formula, space group, system, functional, remark, result
amorphous In-Ga oxide (In:Ga = 1:1), -, "O atom (bonded to 1 In and 2 Ga; 2.65 Å from the defect) at interstitial H (charge -1; as H on metal; nearest metals Ga at 1.5 Å, Ga at 1.7 Å, Ga at 2.9 Å, In at 3.0 Å and In at 3.3 Å)", r²SCAN, "not checked against measurements; a learned potential made the glass; usually not the lowest form at this charge; without the cell's charged background, about 0.2 eV higher per unit of positive charge; with the core hole its sign may differ", "O 1s binding energy shift in the initial-state approximation, relative to the O mean in the pristine film -0.26 eV; O 1s BE shift (initial state only, same atom, defective minus pristine) -0.34 eV"
the reaction MoO2F2* + B* → MoO2F* + BF* on Mo(110) precovered with 23.2 B per nm², -, 1.12 nm² cell, RPBE//rev-vdW-DF2, -, E_a relative to separately adsorbed reactants 1.23 eV; ΔE_TS relative to the clean surface (gas-phase reference for both) 1.62 eV
"H–O bond cleavage in adsorbed OH on Rh(100), leaving H* and O*", -, -, r2SCAN+rVV10//rev-vdW-DF2, not checked against measurements, reaction energy at infinite separation of the adsorbed species -0.03 eV
beta-Ga2O3, C2/m, "Li on Ga's site next to N on O's site, charge +1, spin 1, on the Ga site with 4 O at a mean 1.84 Å and the O site with 3 Ga at a mean 1.91 Å, about C1 symmetry, nucleus: Li with 3 O at 1.76 to 1.92 Å and 1 N at 2.36 Å, part of the defect, 2.36 Å from the atom with the most spin", PBEsol on HSE06 geometries, -, isotropic HFCC of ⁷Li 2.40 MHz; anisotropic ⁷Li hyperfine constant b (A∥ = a + 2b) 1.94 MHz; nuclear quadrupole coupling constant of lithium-7 0.41 MHz; N↑ − N↓ in the atom's Voronoi cell 0.012 electrons
(101) surface of α-cristobalite SiO2 with a single-silanol density of 4.9 nm⁻², -, "O atom (in C3H9O4Si; bonded to 2 O) of the adsorbed product of the step O-SiMe2(OMe)* + O3 → O-SiMe(OMe)(OOOMe)* (earlier: SiMe2(OMe)2 binds at O-H and loses OMe as MeOH), 0.61 nm⁻² coverage", PBEsol ΔSCF on r2SCAN+rVV10 geometries, "its lab check passed, but had no case like this; the product may have lower forms; less sure, as electrons probably drifted into a level that the hole pulls down", "O 1s binding energy (referenced to the vacuum level of the adsorbate-free surface, calibrated to one measured line) 540.88 eV; ΔBE(O 1s) vs. the substrate peak 2.94 eV"
F diffusion along the coincidence interface of Rh(111) with N-terminated WC-type TaN(0001), -, "matched at 16:13 surface cells, rotated by 13.9°, TaN strained by 1.5% and 1.5%", GGA-PBEsol, the same calculation in r2SCAN missed its lab check; an idealized interface; some host atoms leave their sites in the lowest form; the defect probably lies lower away from the interface, "change in diffusion activation energy from bulk to boundary (direction of lowest activation energy) 0.05 eV; minimum Q_gb plus segregation energy, relative to lattice diffusion -1.76 eV"
monoclinic HfO2(001) hydroxylated to 7.6 bridged OH groups/nm², -, "C atom (bonded to O and 2 C) of intact adsorbed hexafluoroacetylacetone (enol), 0.95 nm⁻² coverage", r2SCAN on r2SCAN+rVV10 geometries, "at best metastable, as a reacted form is lower", "net Bader charge of the carbon atom in the ground state 0.63 e; net Bader charge of the core-ionized carbon atom, core-hole charge included -0.47 e; change in adsorbate Bader electron population from the ground state to the core-hole state (overestimates electron transfer) 0.22"
gaseous GeH3(NEt2), -, name: (diethylamino)germane, binary-encounter-Bethe (BEB) theory on G0W0 levels//ωB97X-D3(BJ), this method missed its lab check, peak total electron-impact ionisation cross-section 19.0 Å²
HfZrO4 (HZO), Pc, "(N_O–W_Hf) defect complex, polar orthorhombic phase, Hf and Zr in alternate (001) planes, charge 0, spin 1/2, on the O site with 2 Hf and 1 Zr at a mean 2.11 Å, about C1 symmetry, nucleus: O with 1 Hf at 2.02 Å and 2 Zr at 2.03 to 2.14 Å, 2.77 Å from the atom with the most spin", DD-PBE0 on HSE06 geometries, -, isotropic part of the ¹⁷O hyperfine tensor -21.2 MHz; ¹⁷O dipolar hyperfine coupling T (A∥ = a_iso + 2T) -2.44 MHz; N↑ − N↓ in the atom's Voronoi cell 0.025 electrons
V_Si near the Si3N4/Si(111) interface, -, "site with 4 bonded Si neighbours, 4.6 Å into Si from interface 1", r²SCAN, one site in one model; a nearby site is lower; a lower state of another sort isn't counted; the same calculation in HSE06 missed its lab check, "spacing of the (q/q−1) and (q+1/q) charge transition levels, U_eff = ε(q/q−1) − ε(q+1/q), at q = +1 0.34 eV; spacing of the (q/q−1) and (q+1/q) charge transition levels, U_eff = ε(q/q−1) − ε(q+1/q), at q = 0 0.72 eV"
wurtzite AlN, P63mc, "Si on Al's site next to Zr on Al's site, in its lowest form at each charge", HSE, not checked against measurements, "lowest diagonal component of the elastic dipole tensor in its principal axes, for charge state +1 and a Fermi level at the valence band edge (positive if it swells the crystal) 4.7 eV; middle of the three eigenvalues of the elastic dipole P, charge state q = +1, Fermi level pinned at the VBM, P > 0 for expansion 8.6 eV; maximum eigenvalue of the elastic dipole tensor P_ij for q = +1 and E_F = E_VBM (positive = expansive) 10.0 eV"
amorphous Ga-Zn oxide (Ga:Zn = 5:1), -, "O atom (of a hydroxyl; neighbours Ga at 1.91 Å (which has 5 O), Ga at 1.91 Å (6 O); H at 0.971 Å; 0.97 Å from the defect) at interstitial H (charge +1; as a hydroxyl; nearest metals Ga at 2.3 Å, Ga at 2.4 Å, Ga at 2.7 Å, Ga at 2.9 Å and Ga at 3.1 Å)", r2SCAN with a full core hole, such values missed their lab check; a learned potential made the glass, chemical shift of the O K absorption edge onset vs. the same atom with the defect absent 2.64 eV; shift of the intensity-weighted mean energy of the O K-edge absorption vs. the same atom with the defect absent 1.01 eV
the gas-phase dissociative electron attachment e⁻ + TaCl3(NMe2) → TaCl3⁻ + NMe2, -, -, CCSD(T)//ωB97X-D3(BJ), not checked against measurements; a ground state's spin is unsure, thermochemical onset at 0 K 2.52 eV
gas-phase ion-pair formation e⁻ + GeMe3(NSi2H6) → GeMe2(NSi2H6)⁺ + CH3⁻ + e⁻, -, -, CCSD(T)//ωB97X-D3(BJ), not checked against measurements, thermochemical onset at 0 K 9.48 eV
rock salt magnesium oxide, -, "(Al_Mg–B_Mg) defect complex, minimum-energy configuration at every charge state", HSE, not checked against measurements, "charge-state +1 relaxation volume, Fermi level pinned to the valence band edge -2.1 Å^3; relaxation volume for q = +1, E_F at the CBM 8.2 Å^3"
"bare cubic TaN(100), distorted", -, "F atom (bonded to Ta of the surface) of reacted CF3 (split into CF2 (on Ta) and F (on Ta)), coverage 0.65 per nm²", PBEsol ΔSCF on r2SCAN+rVV10 geometries, "not checked against measurements; the thin slab distorts; the surface is metastable, as it has a lower form; the slab is probably too thin, so it may be 0.4 eV off; other products may be lower", "BE(F 1s) + Φ(adsorbate-free surface) − BE(F 1s, F bonded to H in HF gas) -6.59 eV"